With r2SCAN, we obtain for an O atom (bonded to 2 Ga and 2 Zn; 3.48 Å from the defect) at an O vacancy holding one H (charge +1; as H on metal; the missing O was bonded to 2 In, 1 Ga and 1 Zn; nearest metals Ga at 2.0 Å, In at 2.3 Å, Zn at 2.3 Å, In at 2.4 Å and Zn at 3.3 Å) in a-InGaZnO4 (remark: not checked against measurements; a learned potential made the glass; without the cell's charged background, about 0.2 eV higher per unit of positive charge; with the core hole its sign may differ) an initial-state O 1s binding-energy shift (relative to its element's mean in the defect-free film) of 0.14 eV and an initial-state O 1s binding-energy shift (relative to the same atom without the defect) of 0.21 eV. With r2SCAN, we obtain for an O atom (bonded to 2 In and 1 Ga; 3.28 Å from the defect) at an O vacancy (charge +2; the missing O was bonded to 2 In and 2 Zn; nearest metals Zn at 2.4 Å, In at 2.4 Å, In at 2.4 Å, Zn at 2.9 Å and Zn at 3.4 Å) in amorphous In-Ga-Zn oxide (In:Ga:Zn = 1:1:4) (remark: not checked against measurements; a learned potential made the glass; without the cell's charged background, about 0.2 eV higher per unit of positive charge; with the core hole its sign may differ) an initial-state O 1s binding-energy shift (relative to its element's mean in the defect-free film) of 0.04 eV and an initial-state O 1s binding-energy shift (relative to the same atom without the defect) of 0.31 eV. With r2SCAN, we obtain for an O atom (bonded to 3 In and 1 Ga; 3.23 Å from the defect) at an O vacancy (charge 0; the missing O was bonded to 3 In; nearest metals In at 1.8 Å, In at 1.8 Å, In at 3.0 Å, In at 3.2 Å and In at 3.5 Å) in a-InGaZnO (In:Ga:Zn = 10:1:1) (remark: not checked against measurements; a learned potential made the glass; with the core hole its sign may differ) an initial-state O 1s binding-energy shift (relative to its element's mean in the defect-free film) of 0.04 eV and an initial-state O 1s binding-energy shift (relative to the same atom without the defect) of -0.13 eV. Calculations on an O atom (bonded to 1 In and 3 Zn; 3.35 Å from the defect) at an O vacancy holding one H (charge -1; as H on metal; the missing O was bonded to 1 In, 2 Ga and 1 Zn; nearest metals Ga at 1.3 Å, In at 1.7 Å, Zn at 2.7 Å, Ga at 3.1 Å and Zn at 3.3 Å) in amorphous In-Ga-Zn oxide (In:Ga:Zn = 2:1:3) with r2SCAN (remark: not checked against measurements; a learned potential made the glass; metals trap two of the electrons, and in HSE06 such forms are almost never as stable as charge +1; without the cell's charged background, about 0.2 eV higher per unit of positive charge; with the core hole its sign may differ) yield an initial-state O 1s binding-energy shift (relative to its element's mean in the defect-free film) of -0.07 eV and an initial-state O 1s binding-energy shift (relative to the same atom without the defect) of 0.38 eV. Calculations on an O atom (bonded to 1 In and 2 Ga; 3.46 Å from the defect) at interstitial H (charge +1; as a hydroxyl; nearest metals Ga at 2.4 Å, In at 2.5 Å, Ga at 2.6 Å, In at 2.7 Å and Ga at 2.8 Å) in a-In-Ga-O (cation ratio In:Ga = 1:2) with r2SCAN (remark: not checked against measurements; a learned potential made the glass; without the cell's charged background, about 0.2 eV higher per unit of positive charge; with the core hole its sign may differ) yield an initial-state O 1s binding-energy shift (relative to its element's mean in the defect-free film) of -0.32 eV and an initial-state O 1s binding-energy shift (relative to the same atom without the defect) of 0.08 eV. With r2SCAN, we obtain for an O atom (of a hydroxyl; neighbours In at 2.12 Å (which has 6 O), Zn at 2.13 Å (5 O), In at 2.31 Å (6 O); H at 0.973 Å; 0.97 Å from the defect) at interstitial H (charge -1; as a hydroxyl; nearest metals In at 2.5 Å, Zn at 2.6 Å, In at 2.7 Å, In at 2.7 Å and In at 3.0 Å) in amorphous In-Ga-Zn oxide (In:Ga:Zn = 4:1:1) (remark: not checked against measurements; a learned potential made the glass; it may ionize in a larger cell; metals trap two of the electrons, and in HSE06 such forms are almost never as stable as charge +1; without the cell's charged background, about 0.2 eV higher per unit of positive charge; with the core hole its sign may differ) an initial-state O 1s binding-energy shift (relative to its element's mean in the defect-free film) of 0.64 eV and an initial-state O 1s binding-energy shift (relative to the same atom without the defect) of 0.64 eV. With r2SCAN, we obtain for an O atom (bonded to 2 Ga and 2 Zn; 3.05 Å from the defect) at an O vacancy holding one H (charge -1; as H on metal; the missing O was bonded to 1 Ga and 3 Zn; nearest metals Zn at 1.4 Å, Zn at 1.9 Å, Zn at 2.0 Å, Ga at 2.3 Å and Zn at 3.3 Å) in a-Ga-Zn-O (cation ratio Ga:Zn = 1:5) (remark: not checked against measurements; a learned potential made the glass; it may ionize in a larger cell; metals trap two of the electrons, and in HSE06 such forms are almost never as stable as charge +1; without the cell's charged background, about 0.2 eV higher per unit of positive charge; with the core hole its sign may differ) an initial-state O 1s binding-energy shift (relative to its element's mean in the defect-free film) of 0.63 eV and an initial-state O 1s binding-energy shift (relative to the same atom without the defect) of -0.14 eV. With r2SCAN, we obtain for an O atom (bonded to 3 In and 1 Ga; 3.35 Å from the defect) at interstitial H (charge +1; as a hydroxyl; nearest metals Ga at 2.4 Å, In at 2.7 Å, Ga at 3.0 Å, Ga at 3.0 Å and In at 3.1 Å) in a-In-Ga-O (cation ratio In:Ga = 1:1) (remark: not checked against measurements; a learned potential made the glass; without the cell's charged background, about 0.2 eV higher per unit of positive charge; with the core hole its sign may differ) an initial-state O 1s binding-energy shift (relative to its element's mean in the defect-free film) of -0.04 eV and an initial-state O 1s binding-energy shift (relative to the same atom without the defect) of -0.16 eV. With r2SCAN, we obtain for an O atom (bonded to 2 In and 1 Ga; to 3 In and 1 Ga without the defect; 2.90 Å from the defect) at interstitial H (charge -1; as a hydroxyl; nearest metals Ga at 2.4 Å, Zn at 2.4 Å, Ga at 2.6 Å, In at 2.8 Å and Zn at 2.9 Å) in a-InGaZnO (In:Ga:Zn = 2:2:1) (remark: not checked against measurements; a learned potential made the glass; it may ionize in a larger cell; metals trap two of the electrons, and in HSE06 such forms are almost never as stable as charge +1; without the cell's charged background, about 0.2 eV higher per unit of positive charge; with the core hole its sign may differ) an initial-state O 1s binding-energy shift (relative to its element's mean in the defect-free film) of -0.71 eV and an initial-state O 1s binding-energy shift (relative to the same atom without the defect) of -0.72 eV. Calculations on an O atom (bonded to 1 Ga and 2 Zn; 3.33 Å from the defect) at an O vacancy holding one H (charge -1; as H on metal; the missing O was bonded to 1 In, 1 Ga and 1 Zn; nearest metals Zn at 1.5 Å, Ga at 1.6 Å, In at 2.4 Å, Ga at 3.1 Å and Zn at 3.3 Å) in a-InGaZnO (In:Ga:Zn = 1:3:2) with r2SCAN (remark: not checked against measurements; a learned potential made the glass; the structure isn't a minimum in HSE06; metals trap two of the electrons, and in HSE06 such forms are almost never as stable as charge +1; without the cell's charged background, about 0.2 eV higher per unit of positive charge; with the core hole its sign may differ) yield an initial-state O 1s binding-energy shift (relative to its element's mean in the defect-free film) of -0.54 eV and an initial-state O 1s binding-energy shift (relative to the same atom without the defect) of -0.27 eV. With r2SCAN, we obtain for an O atom (bonded to 1 In, 1 Ga and 2 Zn; 3.28 Å from the defect) at an O vacancy (charge +2; the missing O was bonded to 1 In and 3 Zn; nearest metals Zn at 2.2 Å, In at 2.4 Å, Zn at 2.8 Å, Ga at 3.0 Å and Zn at 3.0 Å) in a-InGaZnO (In:Ga:Zn = 1:3:6) (remark: not checked against measurements; a learned potential made the glass; without the cell's charged background, about 0.2 eV higher per unit of positive charge; with the core hole its sign may differ) an initial-state O 1s binding-energy shift (relative to its element's mean in the defect-free film) of 0.56 eV and an initial-state O 1s binding-energy shift (relative to the same atom without the defect) of 0.04 eV. With r2SCAN, we obtain for an O atom (bonded to 2 Ga and 1 Zn; 1.96 Å from the defect) at interstitial H (charge +1; as a hydroxyl; nearest metals Ga at 2.4 Å, Ga at 2.7 Å, In at 2.7 Å, Zn at 2.8 Å and Ga at 2.9 Å) in a-InGaZnO (In:Ga:Zn = 2:3:1) (remark: not checked against measurements; a learned potential made the glass; without the cell's charged background, about 0.2 eV higher per unit of positive charge; with the core hole its sign may differ) an initial-state O 1s binding-energy shift (relative to its element's mean in the defect-free film) of -0.06 eV and an initial-state O 1s binding-energy shift (relative to the same atom without the defect) of 0.29 eV.